DFT results

Compound	Case	Method	Remark	E_bind to an adjacent Ir vacancy (> 0 for attraction) [eV]
In on Ir's site in amorphous Ir45Ta55	mean over sites	PBEsol on r²SCAN geometries	not checked against measurements; a learned potential made the glass; only 2 sites gave a value; sites were chosen for an easy hop of the host's atom	-0.02